r²SCAN run on Hf2WZn (P4/mmm) finished: colour CIELAB (L*) = 72, colour CIELAB (a*) = 2, colour CIELAB (b*) = 1, colour CIELAB (C*) = 2
r²SCAN run on Sr2RhZn2 (C2/m) finished: volume = 25.6 Å³ per atom